Relaxed structures from a DFT study of an adlayer of dmap on Al-terminated NiAl(100)

They can include metastable forms and reference structures, such as a clean host or a free molecule. Learned potentials proposed many of the starting structures, and made any amorphous part.

A slab (Al72C15H36N3Ni54O3), relaxed in rev-vdW-DF2 with the first 72 atoms held:
183
Lattice="12.2214 0 0 0 12.2214 0 0 0 30" pbc="T T F"
Al 2.037 0 6
Al 6.111 0 6
Al 10.184 0 6
Al 0 2.037 6
Al 4.074 2.037 6
Al 8.148 2.037 6
Al 2.037 4.074 6
Al 6.111 4.074 6
Al 10.184 4.074 6
Al 0 6.111 6
Al 4.074 6.111 6
Al 8.148 6.111 6
Al 2.037 8.148 6
Al 6.111 8.148 6
Al 10.184 8.148 6
Al 0 10.184 6
Al 4.074 10.184 6
Al 8.148 10.184 6
Ni 0 0 7.44
Ni 4.074 0 7.44
Ni 8.148 0 7.44
Ni 2.037 2.037 7.44
Ni 6.111 2.037 7.44
Ni 10.184 2.037 7.44
Ni 0 4.074 7.44
Ni 4.074 4.074 7.44
Ni 8.148 4.074 7.44
Ni 2.037 6.111 7.44
Ni 6.111 6.111 7.44
Ni 10.184 6.111 7.44
Ni 0 8.148 7.44
Ni 4.074 8.148 7.44
Ni 8.148 8.148 7.44
Ni 2.037 10.184 7.44
Ni 6.111 10.184 7.44
Ni 10.184 10.184 7.44
Al 2.037 0 8.881
Al 6.111 0 8.881
Al 10.184 0 8.881
Al 0 2.037 8.881
Al 4.074 2.037 8.881
Al 8.148 2.037 8.881
Al 2.037 4.074 8.881
Al 6.111 4.074 8.881
Al 10.184 4.074 8.881
Al 0 6.111 8.881
Al 4.074 6.111 8.881
Al 8.148 6.111 8.881
Al 2.037 8.148 8.881
Al 6.111 8.148 8.881
Al 10.184 8.148 8.881
Al 0 10.184 8.881
Al 4.074 10.184 8.881
Al 8.148 10.184 8.881
Ni 0 0 10.321
Ni 4.074 0 10.321
Ni 8.148 0 10.321
Ni 2.037 2.037 10.321
Ni 6.111 2.037 10.321
Ni 10.184 2.037 10.321
Ni 0 4.074 10.321
Ni 4.074 4.074 10.321
Ni 8.148 4.074 10.321
Ni 2.037 6.111 10.321
Ni 6.111 6.111 10.321
Ni 10.184 6.111 10.321
Ni 0 8.148 10.321
Ni 4.074 8.148 10.321
Ni 8.148 8.148 10.321
Ni 2.037 10.184 10.321
Ni 6.111 10.184 10.321
Ni 10.184 10.184 10.321
Al 0.032 2.009 11.749
Al 10.161 4.091 11.741
Al 8.141 6.108 11.75
Al 2.058 0.008 11.768
Al 6.096 0.023 11.796
Al 8.108 2.035 11.782
Al 4.065 2.054 11.81
Al 2.074 4.068 11.798
Al 6.112 4.064 11.793
Al 0.018 6.126 11.772
Al 4.087 6.096 11.797
Al 2.013 8.131 11.76
Al 6.096 8.13 11.766
Al 10.211 8.176 11.781
Al 12.191 10.148 11.78
Al 4.084 10.223 11.771
Al 8.163 10.199 11.765
Al 10.175 12.195 11.77
Ni 10.174 2.081 13.088
Ni 12.22 4.007 13.106
Ni 10.17 6.138 13.13
Ni 0.031 12.171 13.139
Ni 4.019 8.197 13.197
Ni 8.159 8.18 13.165
Ni 2.009 10.142 13.171
Ni 6.146 10.165 13.235
Ni 6.195 6.042 13.285
Ni 2.039 6.16 13.281
Ni 8.173 12.165 13.284
Ni 4.004 0.105 13.355
Ni 2.042 1.996 13.42
Ni 6.073 2.104 13.357
Ni 4.127 4.059 13.374
Ni 8.135 4.091 13.354
Ni 0.066 8.142 13.465
Ni 10.112 10.171 13.471
Al 6.066 8.099 14.546
Al 6.114 0.009 14.555
Al 10.245 0.109 14.569
Al 8.203 2.005 14.589
Al 12.148 2.023 14.602
Al 1.985 4.116 14.594
Al 10.225 4.068 14.601
Al 12.17 5.984 14.572
Al 4.104 6.157 14.586
Al 8.236 6.186 14.608
Al 10.193 8.066 14.626
Al 4.098 10.23 14.557
Al 12.199 10.236 14.63
Al 1.95 12.099 14.636
Al 2.11 8.18 14.727
Al 8.069 10.134 14.728
Al 4.063 2.08 14.793
Al 6.157 4.108 14.788
O 9.173 7.179 15.993
O 0.962 11.086 16.034
O 6.436 3.958 16.531
N 4.051 2.171 17.045
H 3.715 4.248 16.987
N 2.042 8.258 17.023
N 8.114 10.04 17.014
H 2.464 0.779 17.06
H 1.949 2.482 17.127
H 2.381 6.17 17.108
H 0.667 6.639 17.141
H 0.051 8.904 17.145
H 9.582 11.574 17.119
H 7.903 12.147 17.118
H 4.084 7.804 17.237
H 6.349 8.866 17.189
H 10.064 9.277 17.184
H 3.73 9.539 17.2
H 6.099 10.617 17.212
H 4.741 0.198 17.257
H 6.029 1.438 17.255
C 8.778 7.557 17.316
H 7.696 7.36 17.406
C 1.23 10.689 17.38
C 2.698 1.763 17.487
C 1.671 6.906 17.508
C 8.572 11.364 17.502
C 5.016 1.203 17.611
C 4.281 3.538 17.617
H 5.35 6.116 17.634
C 3.376 8.57 17.582
C 9.062 9.033 17.581
C 1.024 9.192 17.584
C 6.76 9.814 17.566
H 2.281 10.951 17.604
C 5.737 3.99 17.733
H 0.304 0.3 18.079
H 9.396 5.627 18.059
C 9.529 6.686 18.321
H 10.609 6.905 18.291
H 11.499 11.088 18.253
C 0.312 11.454 18.336
H 6.251 3.31 18.448
C 5.762 5.391 18.354
H 2.666 1.7 18.591
H 3.842 3.551 18.634
H 6.803 5.67 18.571
H 1.681 6.885 18.615
H 8.581 11.379 18.609
H 4.986 1.23 18.718
H 3.333 8.582 18.69
H 0.969 9.003 18.676
H 9.087 9.191 18.678
H 6.797 9.805 18.673
H 5.186 5.439 19.293
H 9.162 6.853 19.346
H 0.641 11.335 19.381

A slab (Al72C15H36N3Ni54O3), relaxed in rev-vdW-DF2 with the first 72 atoms held:
183
Lattice="12.2214 0 0 0 12.2214 0 0 0 30" pbc="T T F"
Al 2.037 0 6
Al 6.111 0 6
Al 10.184 0 6
Al 0 2.037 6
Al 4.074 2.037 6
Al 8.148 2.037 6
Al 2.037 4.074 6
Al 6.111 4.074 6
Al 10.184 4.074 6
Al 0 6.111 6
Al 4.074 6.111 6
Al 8.148 6.111 6
Al 2.037 8.148 6
Al 6.111 8.148 6
Al 10.184 8.148 6
Al 0 10.184 6
Al 4.074 10.184 6
Al 8.148 10.184 6
Ni 0 0 7.44
Ni 4.074 0 7.44
Ni 8.148 0 7.44
Ni 2.037 2.037 7.44
Ni 6.111 2.037 7.44
Ni 10.184 2.037 7.44
Ni 0 4.074 7.44
Ni 4.074 4.074 7.44
Ni 8.148 4.074 7.44
Ni 2.037 6.111 7.44
Ni 6.111 6.111 7.44
Ni 10.184 6.111 7.44
Ni 0 8.148 7.44
Ni 4.074 8.148 7.44
Ni 8.148 8.148 7.44
Ni 2.037 10.184 7.44
Ni 6.111 10.184 7.44
Ni 10.184 10.184 7.44
Al 2.037 0 8.881
Al 6.111 0 8.881
Al 10.184 0 8.881
Al 0 2.037 8.881
Al 4.074 2.037 8.881
Al 8.148 2.037 8.881
Al 2.037 4.074 8.881
Al 6.111 4.074 8.881
Al 10.184 4.074 8.881
Al 0 6.111 8.881
Al 4.074 6.111 8.881
Al 8.148 6.111 8.881
Al 2.037 8.148 8.881
Al 6.111 8.148 8.881
Al 10.184 8.148 8.881
Al 0 10.184 8.881
Al 4.074 10.184 8.881
Al 8.148 10.184 8.881
Ni 0 0 10.321
Ni 4.074 0 10.321
Ni 8.148 0 10.321
Ni 2.037 2.037 10.321
Ni 6.111 2.037 10.321
Ni 10.184 2.037 10.321
Ni 0 4.074 10.321
Ni 4.074 4.074 10.321
Ni 8.148 4.074 10.321
Ni 2.037 6.111 10.321
Ni 6.111 6.111 10.321
Ni 10.184 6.111 10.321
Ni 0 8.148 10.321
Ni 4.074 8.148 10.321
Ni 8.148 8.148 10.321
Ni 2.037 10.184 10.321
Ni 6.111 10.184 10.321
Ni 10.184 10.184 10.321
Al 6.102 0.024 11.739
Al 10.19 0.013 11.742
Al 4.064 2.042 11.739
Al 6.132 4.082 11.743
Al 8.148 10.167 11.749
Al 12.179 2.039 11.786
Al 8.146 2.063 11.78
Al 2.021 4.093 11.77
Al 10.177 4.062 11.806
Al 0.01 6.105 11.803
Al 8.187 6.084 11.771
Al 4.06 6.154 11.77
Al 2.053 8.127 11.813
Al 10.225 8.136 11.778
Al 6.094 8.18 11.778
Al 0.018 10.159 11.781
Al 4.065 10.174 11.792
Al 2.018 12.169 11.785
Ni 2.014 1.972 13.093
Ni 4.092 4.135 13.097
Ni 6.072 2.033 13.211
Ni 6.15 6.138 13.162
Ni 8.179 8.085 13.192
Ni 6.127 10.297 13.196
Ni 10.17 10.269 13.186
Ni 8.139 12.219 13.182
Ni 4.074 0.052 13.251
Ni 10.111 1.909 13.347
Ni 0.04 4.123 13.283
Ni 0.102 8.025 13.349
Ni 2.068 10.132 13.326
Ni 12.15 12.209 13.332
Ni 8.083 4.119 13.406
Ni 10.201 6.101 13.394
Ni 4.048 8.127 13.406
Ni 2.046 6.105 13.463
Al 10.193 3.973 14.546
Al 10.211 8.236 14.524
Al 12.205 10.126 14.52
Al 6.141 0.057 14.64
Al 8.048 2.022 14.623
Al 0.049 2.059 14.591
Al 4.001 2.086 14.588
Al 2.114 3.96 14.594
Al 6.007 4.07 14.575
Al 4.176 6.048 14.628
Al 6.152 8.233 14.57
Al 8.135 10.127 14.557
Al 4.133 10.264 14.601
Al 2.022 0.014 14.66
Al 8.125 6.153 14.709
Al 10.097 12.172 14.719
Al 12.208 6.047 14.8
Al 2.066 8.142 14.802
O 7.16 1.015 16.038
O 5.192 5.093 15.992
O 11.969 6.195 16.558
H 2.514 5.99 16.933
N 9.942 0.073 17.005
N 8.035 6.097 16.989
H 9.754 2.192 17.091
H 8.201 3.983 17.075
H 9.885 7.124 17.115
N 2.059 8.049 17.059
H 4.183 7.978 17.106
H 8.425 8.183 17.096
H 8.315 10.963 17.074
H 11.904 11.534 17.139
H 9.737 4.88 17.213
H 6.329 7.265 17.164
H 0.028 8.611 17.239
H 3.492 9.611 17.178
H 10.607 10.293 17.152
H 11.407 1.576 17.253
H 1.215 9.954 17.291
C 7.464 0.7 17.4
C 5.537 5.283 17.362
C 10.359 1.39 17.535
H 6.328 3.256 17.467
H 1.113 4.017 17.494
C 8.676 4.87 17.509
C 8.852 7.243 17.478
C 3.364 8.574 17.529
C 10.901 11.289 17.518
C 6.673 6.296 17.572
C 1.928 6.653 17.594
C 1.008 8.925 17.62
H 5.934 11.399 17.612
C 8.606 11.919 17.553
C 0.505 6.099 17.726
H 4.68 5.796 17.843
H 7.743 1.645 17.904
H 5.376 0.833 17.955
H 4.671 3.439 18.048
C 5.661 3.919 18.036
C 6.217 0.137 18.078
C 0.596 4.653 18.232
H 11.803 4.251 18.376
H 12.206 6.689 18.513
H 10.265 1.403 18.639
H 8.606 4.84 18.614
H 2.385 6.632 18.603
H 8.851 7.253 18.586
H 3.405 8.551 18.635
H 10.908 11.298 18.625
H 8.733 11.735 18.64
H 6.794 6.415 18.669
H 1.022 8.887 18.727
H 6.033 4.008 19.069
H 1.133 4.594 19.194
H 6.39 12.192 19.152

A slab (Al72C20H48N4Ni54O4), relaxed in rev-vdW-DF2 with the first 72 atoms held:
202
Lattice="12.2214 0 0 0 12.2214 0 0 0 30" pbc="T T F"
Al 2.037 0 6
Al 6.111 0 6
Al 10.184 0 6
Al 0 2.037 6
Al 4.074 2.037 6
Al 8.148 2.037 6
Al 2.037 4.074 6
Al 6.111 4.074 6
Al 10.184 4.074 6
Al 0 6.111 6
Al 4.074 6.111 6
Al 8.148 6.111 6
Al 2.037 8.148 6
Al 6.111 8.148 6
Al 10.184 8.148 6
Al 0 10.184 6
Al 4.074 10.184 6
Al 8.148 10.184 6
Ni 0 0 7.44
Ni 4.074 0 7.44
Ni 8.148 0 7.44
Ni 2.037 2.037 7.44
Ni 6.111 2.037 7.44
Ni 10.184 2.037 7.44
Ni 0 4.074 7.44
Ni 4.074 4.074 7.44
Ni 8.148 4.074 7.44
Ni 2.037 6.111 7.44
Ni 6.111 6.111 7.44
Ni 10.184 6.111 7.44
Ni 0 8.148 7.44
Ni 4.074 8.148 7.44
Ni 8.148 8.148 7.44
Ni 2.037 10.184 7.44
Ni 6.111 10.184 7.44
Ni 10.184 10.184 7.44
Al 2.037 0 8.881
Al 6.111 0 8.881
Al 10.184 0 8.881
Al 0 2.037 8.881
Al 4.074 2.037 8.881
Al 8.148 2.037 8.881
Al 2.037 4.074 8.881
Al 6.111 4.074 8.881
Al 10.184 4.074 8.881
Al 0 6.111 8.881
Al 4.074 6.111 8.881
Al 8.148 6.111 8.881
Al 2.037 8.148 8.881
Al 6.111 8.148 8.881
Al 10.184 8.148 8.881
Al 0 10.184 8.881
Al 4.074 10.184 8.881
Al 8.148 10.184 8.881
Ni 0 0 10.321
Ni 4.074 0 10.321
Ni 8.148 0 10.321
Ni 2.037 2.037 10.321
Ni 6.111 2.037 10.321
Ni 10.184 2.037 10.321
Ni 0 4.074 10.321
Ni 4.074 4.074 10.321
Ni 8.148 4.074 10.321
Ni 2.037 6.111 10.321
Ni 6.111 6.111 10.321
Ni 10.184 6.111 10.321
Ni 0 8.148 10.321
Ni 4.074 8.148 10.321
Ni 8.148 8.148 10.321
Ni 2.037 10.184 10.321
Ni 6.111 10.184 10.321
Ni 10.184 10.184 10.321
Al 8.168 2.055 11.745
Al 2.033 8.142 11.741
Al 0.011 10.208 11.737
Al 6.097 12.2 11.733
Al 2.063 0.008 11.777
Al 10.221 0.029 11.771
Al 4.052 2.04 11.771
Al 12.211 2.039 11.779
Al 2.003 4.052 11.784
Al 6.103 4.096 11.786
Al 10.179 4.088 11.789
Al 4.076 6.093 11.758
Al 8.118 6.11 11.808
Al 12.204 6.112 11.784
Al 6.123 8.148 11.77
Al 10.166 8.132 11.776
Al 4.098 10.178 11.802
Al 8.173 10.153 11.766
Ni 6.146 2.007 13.063
Ni 0.009 8.253 13.144
Ni 8.161 12.19 13.147
Ni 4.036 8.078 13.151
Ni 2.055 2.013 13.336
Ni 10.074 2.157 13.318
Ni 3.972 4.139 13.265
Ni 2.05 6.036 13.298
Ni 10.069 6.052 13.308
Ni 2.053 10.223 13.299
Ni 10.227 10.21 13.269
Ni 6.243 10.267 13.309
Ni 0.107 12.13 13.276
Ni 4.061 12.182 13.335
Ni 8.154 4.097 13.407
Ni 12.219 4.105 13.37
Ni 6.091 6.075 13.368
Ni 8.141 8.148 13.361
Al 10.208 0.069 14.517
Al 12.181 1.964 14.471
Al 4.148 2.074 14.537
Al 12.192 6.25 14.525
Al 2.03 8.137 14.495
Al 10.222 8.131 14.543
Al 6.045 8.198 14.486
Al 6.122 0.081 14.557
Al 8.04 1.973 14.602
Al 6.034 3.971 14.579
Al 4.133 10.087 14.628
Al 1.999 4.029 14.746
Al 4.045 6.133 14.7
Al 0.012 10.155 14.67
Al 8.243 10.237 14.709
Al 2.093 12.191 14.742
Al 10.225 4.116 14.754
Al 8.089 6.117 14.774
O 7.045 0.993 15.978
O 12.012 10.314 16.407
O 1.936 4.133 16.538
O 8.266 6.137 16.559
H 8.434 3.207 16.897
H 4.908 4.311 16.937
H 3.808 1.014 16.996
H 10.587 2.027 16.983
H 12.082 3.035 16.994
N 10.289 4.129 16.967
N 3.936 6.159 16.954
H 6.018 6.614 16.988
H 4.899 8.013 17.036
H 2.434 9.884 17.003
N 8.074 10.415 17.006
N 2.117 11.952 17.026
H 2.692 7.835 17.112
H 8.284 8.296 17.096
H 6.612 8.919 17.09
H 6.114 11.141 17.149
H 0.16 0.498 17.175
H 1.467 1.715 17.173
H 12.032 5.286 17.174
H 10.498 6.228 17.214
H 1.836 6.265 17.187
H 4.158 11.499 17.186
H 9.847 11.576 17.197
C 7.388 0.642 17.318
H 10.066 9.834 17.274
H 3.3 2.866 17.422
C 11.059 2.937 17.384
C 5.073 6.988 17.401
C 3.473 0.085 17.483
C 1.167 0.729 17.548
H 8.467 0.845 17.451
C 8.923 3.967 17.528
C 4.112 4.8 17.531
H 6.994 4.8 17.486
C 10.993 5.305 17.535
C 2.73 6.809 17.503
H 0.5 8.046 17.471
C 7.625 9.089 17.472
C 2.868 3.884 17.555
C 8.024 5.219 17.583
C 1.851 10.6 17.611
C 9.406 10.647 17.588
C 7.106 11.392 17.567
C 0.385 10.199 17.652
H 6.617 2.551 17.998
C 0.218 8.786 18.231
C 6.605 1.5 18.315
H 5.555 1.184 18.373
H 12.089 10.895 18.354
H 11.096 2.884 18.491
H 5.118 6.998 18.508
H 11.385 8.607 18.489
H 3.482 0.203 18.585
H 9.01 3.551 18.551
H 4.486 4.91 18.569
H 11.004 5.232 18.64
H 2.795 6.849 18.608
H 7.608 9.067 18.581
H 2.249 10.592 18.645
H 1.174 0.735 18.657
H 9.334 10.688 18.694
H 7.062 11.218 18.662
H 1.357 3.167 18.947
C 2.168 3.906 18.921
C 8.095 5.919 18.948
H 7.334 6.708 19.009
H 1.73 4.891 19.136
H 9.076 6.387 19.112
H 0.823 8.639 19.141
H 7.046 1.424 19.322
H 2.88 3.66 19.725
H 7.907 5.202 19.763

A slab (Al72C20H48N4Ni54O4), relaxed in rev-vdW-DF2 with the first 72 atoms held:
202
Lattice="12.2214 0 0 0 12.2214 0 0 0 30" pbc="T T F"
Al 2.037 0 6
Al 6.111 0 6
Al 10.184 0 6
Al 0 2.037 6
Al 4.074 2.037 6
Al 8.148 2.037 6
Al 2.037 4.074 6
Al 6.111 4.074 6
Al 10.184 4.074 6
Al 0 6.111 6
Al 4.074 6.111 6
Al 8.148 6.111 6
Al 2.037 8.148 6
Al 6.111 8.148 6
Al 10.184 8.148 6
Al 0 10.184 6
Al 4.074 10.184 6
Al 8.148 10.184 6
Ni 0 0 7.44
Ni 4.074 0 7.44
Ni 8.148 0 7.44
Ni 2.037 2.037 7.44
Ni 6.111 2.037 7.44
Ni 10.184 2.037 7.44
Ni 0 4.074 7.44
Ni 4.074 4.074 7.44
Ni 8.148 4.074 7.44
Ni 2.037 6.111 7.44
Ni 6.111 6.111 7.44
Ni 10.184 6.111 7.44
Ni 0 8.148 7.44
Ni 4.074 8.148 7.44
Ni 8.148 8.148 7.44
Ni 2.037 10.184 7.44
Ni 6.111 10.184 7.44
Ni 10.184 10.184 7.44
Al 2.037 0 8.881
Al 6.111 0 8.881
Al 10.184 0 8.881
Al 0 2.037 8.881
Al 4.074 2.037 8.881
Al 8.148 2.037 8.881
Al 2.037 4.074 8.881
Al 6.111 4.074 8.881
Al 10.184 4.074 8.881
Al 0 6.111 8.881
Al 4.074 6.111 8.881
Al 8.148 6.111 8.881
Al 2.037 8.148 8.881
Al 6.111 8.148 8.881
Al 10.184 8.148 8.881
Al 0 10.184 8.881
Al 4.074 10.184 8.881
Al 8.148 10.184 8.881
Ni 0 0 10.321
Ni 4.074 0 10.321
Ni 8.148 0 10.321
Ni 2.037 2.037 10.321
Ni 6.111 2.037 10.321
Ni 10.184 2.037 10.321
Ni 0 4.074 10.321
Ni 4.074 4.074 10.321
Ni 8.148 4.074 10.321
Ni 2.037 6.111 10.321
Ni 6.111 6.111 10.321
Ni 10.184 6.111 10.321
Ni 0 8.148 10.321
Ni 4.074 8.148 10.321
Ni 8.148 8.148 10.321
Ni 2.037 10.184 10.321
Ni 6.111 10.184 10.321
Ni 10.184 10.184 10.321
Al 8.167 2.051 11.744
Al 2.036 8.144 11.728
Al 0.009 10.217 11.744
Al 6.102 12.201 11.733
Al 2.059 0.013 11.781
Al 10.228 0.026 11.783
Al 4.053 2.044 11.772
Al 12.212 2.033 11.781
Al 2.001 4.052 11.786
Al 6.099 4.093 11.788
Al 10.177 4.082 11.787
Al 4.074 6.098 11.759
Al 8.114 6.105 11.804
Al 12.202 6.112 11.778
Al 6.125 8.147 11.764
Al 10.17 8.131 11.773
Al 4.099 10.184 11.8
Al 8.174 10.152 11.767
Ni 6.15 2.002 13.069
Ni 4.045 8.098 13.146
Ni 0.026 8.258 13.144
Ni 8.168 12.183 13.155
Ni 2.053 2.012 13.348
Ni 10.071 2.15 13.314
Ni 3.965 4.149 13.266
Ni 2.041 6.041 13.302
Ni 10.056 6.038 13.302
Ni 8.144 8.137 13.349
Ni 2.055 10.221 13.279
Ni 10.227 10.2 13.284
Ni 6.23 10.263 13.305
Ni 0.132 12.121 13.337
Ni 4.07 12.191 13.325
Ni 8.145 4.085 13.405
Ni 12.212 4.107 13.363
Ni 6.085 6.072 13.367
Al 10.219 0.065 14.531
Al 12.173 1.98 14.468
Al 4.151 2.082 14.532
Al 12.18 6.244 14.509
Al 2.039 8.147 14.466
Al 10.227 8.116 14.525
Al 6.051 8.197 14.481
Al 6.124 0.071 14.56
Al 8.041 1.964 14.606
Al 6.026 3.97 14.588
Al 4.125 10.097 14.647
Al 4.039 6.151 14.692
Al 0.012 10.143 14.695
Al 8.238 10.223 14.694
Al 2.121 12.184 14.75
Al 1.997 4.037 14.751
Al 10.213 4.111 14.752
Al 8.078 6.112 14.768
O 7.041 0.975 15.99
O 0.102 9.69 16.415
O 1.916 4.154 16.543
O 8.231 6.133 16.553
H 8.428 3.194 16.903
N 3.88 6.242 16.939
H 3.854 1.104 16.962
H 10.598 2.06 16.992
H 12.075 3.094 17.011
N 10.264 4.154 16.969
H 4.855 4.396 16.95
H 5.96 6.682 17.015
H 2.617 7.918 17.04
H 4.858 8.097 16.996
N 8.15 10.38 16.961
N 2.143 12.063 17.021
H 0.208 0.677 17.134
H 1.542 1.852 17.088
H 1.768 6.345 17.13
H 8.392 8.265 17.061
H 6.714 8.857 17.1
H 10.169 9.829 17.128
H 9.899 11.577 17.103
H 11.986 5.344 17.172
H 10.438 6.259 17.212
H 6.188 11.082 17.18
H 4.183 11.588 17.191
C 7.439 0.605 17.311
H 2.523 10.015 17.265
H 8.519 0.826 17.407
C 11.053 2.977 17.395
H 6.955 4.776 17.44
C 2.658 6.896 17.449
C 5.009 7.08 17.392
C 3.507 0.189 17.468
C 1.221 0.887 17.499
H 3.277 2.954 17.529
C 8.899 3.971 17.528
C 4.062 4.893 17.541
C 10.948 5.345 17.534
C 7.735 9.05 17.451
C 9.504 10.624 17.488
C 2.827 3.971 17.592
C 7.977 5.207 17.567
C 0.415 10.251 17.65
C 7.191 11.348 17.56
C 1.847 10.766 17.709
H 11.952 11.094 17.887
H 6.629 2.485 18.026
C 6.677 1.436 18.348
H 5.646 1.076 18.465
H 11.082 2.927 18.502
H 5.026 7.117 18.5
H 3.513 0.336 18.566
H 1.222 0.928 18.607
H 8.993 3.566 18.555
H 4.442 5.02 18.575
H 10.961 5.274 18.639
H 2.706 6.957 18.554
H 0.946 8.384 18.648
H 7.752 9.037 18.559
H 9.484 10.639 18.596
H 11.434 8.759 18.664
H 7.192 11.172 18.655
C 0.216 9.199 18.751
H 2.126 10.905 18.773
C 2.096 4.05 18.939
C 8.009 5.897 18.938
H 1.305 3.289 18.987
H 7.254 6.692 18.982
H 1.625 5.031 19.092
H 8.99 6.353 19.137
H 7.175 1.383 19.329
H 7.79 5.175 19.74
H 2.795 3.866 19.77
H 0.321 9.642 19.754

A slab (Al72C20H48N4Ni54O4), relaxed in rev-vdW-DF2 with the first 72 atoms held:
202
Lattice="12.2214 0 0 0 12.2214 0 0 0 30" pbc="T T F"
Al 2.037 0 6
Al 6.111 0 6
Al 10.184 0 6
Al 0 2.037 6
Al 4.074 2.037 6
Al 8.148 2.037 6
Al 2.037 4.074 6
Al 6.111 4.074 6
Al 10.184 4.074 6
Al 0 6.111 6
Al 4.074 6.111 6
Al 8.148 6.111 6
Al 2.037 8.148 6
Al 6.111 8.148 6
Al 10.184 8.148 6
Al 0 10.184 6
Al 4.074 10.184 6
Al 8.148 10.184 6
Ni 0 0 7.44
Ni 4.074 0 7.44
Ni 8.148 0 7.44
Ni 2.037 2.037 7.44
Ni 6.111 2.037 7.44
Ni 10.184 2.037 7.44
Ni 0 4.074 7.44
Ni 4.074 4.074 7.44
Ni 8.148 4.074 7.44
Ni 2.037 6.111 7.44
Ni 6.111 6.111 7.44
Ni 10.184 6.111 7.44
Ni 0 8.148 7.44
Ni 4.074 8.148 7.44
Ni 8.148 8.148 7.44
Ni 2.037 10.184 7.44
Ni 6.111 10.184 7.44
Ni 10.184 10.184 7.44
Al 2.037 0 8.881
Al 6.111 0 8.881
Al 10.184 0 8.881
Al 0 2.037 8.881
Al 4.074 2.037 8.881
Al 8.148 2.037 8.881
Al 2.037 4.074 8.881
Al 6.111 4.074 8.881
Al 10.184 4.074 8.881
Al 0 6.111 8.881
Al 4.074 6.111 8.881
Al 8.148 6.111 8.881
Al 2.037 8.148 8.881
Al 6.111 8.148 8.881
Al 10.184 8.148 8.881
Al 0 10.184 8.881
Al 4.074 10.184 8.881
Al 8.148 10.184 8.881
Ni 0 0 10.321
Ni 4.074 0 10.321
Ni 8.148 0 10.321
Ni 2.037 2.037 10.321
Ni 6.111 2.037 10.321
Ni 10.184 2.037 10.321
Ni 0 4.074 10.321
Ni 4.074 4.074 10.321
Ni 8.148 4.074 10.321
Ni 2.037 6.111 10.321
Ni 6.111 6.111 10.321
Ni 10.184 6.111 10.321
Ni 0 8.148 10.321
Ni 4.074 8.148 10.321
Ni 8.148 8.148 10.321
Ni 2.037 10.184 10.321
Ni 6.111 10.184 10.321
Ni 10.184 10.184 10.321
Al 8.173 2.05 11.748
Al 2.03 8.144 11.747
Al 0.009 10.206 11.737
Al 6.101 12.188 11.734
Al 2.057 0.009 11.773
Al 10.219 0.028 11.777
Al 12.208 2.042 11.771
Al 4.06 2.052 11.756
Al 2.009 4.061 11.78
Al 6.104 4.089 11.791
Al 10.177 4.088 11.793
Al 4.079 6.109 11.763
Al 8.114 6.103 11.811
Al 12.203 6.113 11.786
Al 6.119 8.143 11.783
Al 10.16 8.13 11.78
Al 8.18 10.144 11.767
Al 4.096 10.184 11.79
Ni 6.161 1.979 13.061
Ni 12.219 8.249 13.136
Ni 4.017 8.112 13.169
Ni 8.164 12.172 13.157
Ni 4.051 0.004 13.309
Ni 2.063 2.036 13.314
Ni 10.069 2.156 13.326
Ni 3.979 4.172 13.276
Ni 2.055 6.037 13.297
Ni 10.06 6.059 13.315
Ni 2.053 10.233 13.311
Ni 6.267 10.233 13.308
Ni 10.23 10.214 13.283
Ni 0.095 12.125 13.268
Ni 0.009 4.103 13.362
Ni 8.149 4.08 13.42
Ni 6.089 6.052 13.372
Ni 8.133 8.119 13.364
Al 10.203 0.069 14.535
Al 12.183 1.962 14.451
Al 4.16 2.094 14.498
Al 12.199 6.247 14.528
Al 2 8.139 14.511
Al 6.039 8.17 14.516
Al 6.118 0.049 14.554
Al 8.033 1.954 14.622
Al 6.03 3.952 14.59
Al 10.22 8.127 14.552
Al 4.15 10.138 14.573
Al 2.079 0.007 14.726
Al 10.235 4.126 14.744
Al 4.033 6.18 14.714
Al 0.015 10.155 14.683
Al 8.248 10.198 14.72
Al 2.009 4.026 14.75
Al 8.079 6.094 14.797
O 7.019 0.94 15.991
O 12.07 10.355 16.425
O 2.226 3.698 16.504
O 8.218 6.039 16.584
H 12.208 3.183 16.884
H 4.771 8.214 16.903
H 2.54 10.057 16.903
H 3.639 1.354 16.999
H 10.775 2.109 16.998
H 8.597 3.095 16.959
N 10.358 4.179 16.96
H 1.749 6.313 17.007
N 3.82 6.32 16.997
N 8.08 10.313 17.002
H 4.207 11.877 17.03
N 2.115 12.097 16.97
H 0.113 0.514 17.124
H 11.96 5.542 17.079
H 5.883 6.162 17.148
H 8.305 8.199 17.118
H 3.013 8.257 17.08
H 6.627 8.782 17.076
H 6.122 11.055 17.15
H 1.367 1.807 17.178
H 5.024 4.6 17.157
H 10.346 6.28 17.241
H 9.863 11.463 17.206
C 7.413 0.552 17.309
H 10.075 9.719 17.268
C 3.443 0.351 17.408
H 8.501 0.736 17.397
C 11.223 3.05 17.351
C 3.92 7.735 17.404
H 0.818 8.119 17.419
C 1.101 0.797 17.512
H 7.064 4.583 17.482
C 10.958 5.415 17.514
C 5 5.633 17.53
C 7.631 8.986 17.475
C 1.95 10.729 17.547
C 9.031 3.915 17.557
C 8.043 5.094 17.598
C 2.548 5.851 17.614
C 0.506 10.246 17.64
C 9.417 10.534 17.587
C 7.119 11.301 17.561
C 2.247 4.364 17.731
H 6.702 2.464 18.038
H 1.219 4.387 18.164
C 0.453 8.816 18.188
C 6.687 1.41 18.347
H 5.636 1.108 18.448
H 4.057 3.292 18.383
H 11.633 8.54 18.415
H 12.203 10.894 18.38
H 3.478 0.39 18.514
H 11.333 3.019 18.454
H 4.024 7.808 18.505
H 1.097 0.762 18.62
H 9.175 3.535 18.589
H 11.05 5.326 18.614
H 5.004 5.646 18.637
H 2.487 6.279 18.636
H 7.595 8.977 18.583
H 2.391 10.727 18.564
H 9.344 10.564 18.693
H 7.08 11.133 18.657
C 3.074 3.588 18.771
C 8.036 5.793 18.964
H 7.244 6.554 18.992
H 2.538 2.673 19.056
H 1.051 8.702 19.108
H 8.992 6.297 19.167
H 7.169 1.319 19.334
H 3.217 4.188 19.683
H 7.843 5.069 19.772
